When the calcium yttrium copper selenide CaYCuSe3 (Cmcm) is calculated with DFT-r2SCAN (remark: without LO-TO splitting), the top zone-centre optical mode is 219 cm-1.
We ran DFT-PBEsol on the hafnium germanide Hf2Ge (I4/mcm) ((001)-plane biaxial strain: -2%) (remark: without LO-TO splitting) and found that its top zone-centre optical mode is 262 cm-1.
We ran DFT-r2SCAN on LaIrGe3 (I4mm) (remark: without LO-TO splitting) and found that its top zone-centre optical mode is 252 cm-1.
We ran DFT-HSE06 on Sr3SSe2 (P-3m1) (-0.5% uniaxial strain along [1-100]) (remark: without LO-TO splitting) and found that its top zone-centre optical mode is 235 cm-1.
When Cs2TeCl4I2 (I4/mmm) (4.5 GPa) is calculated with r2SCAN+D3(BJ)-ATM (remark: without LO-TO splitting), the top zone-centre optical mode is 291 cm-1.
We ran r2SCAN+D3(BJ) on the cesium cadmium chloride Cs3Cd2Cl7 (I4/mmm) (remark: without LO-TO splitting) and found that its top zone-centre optical mode is 240 cm-1.
When intermetallic NiBi2 (C2/m) (+2.4% strain applied along the [001] axis) is calculated with DFT-PBEsol (remark: without LO-TO splitting), the top zone-centre optical mode is 218 cm-1.
When the cesium silver chloride Cs5AgCl4 (I4/mmm) (+1.6% strain applied along the [001] axis) is calculated with DFT-PBEsol (remark: without LO-TO splitting), the top zone-centre optical mode is 126 cm-1.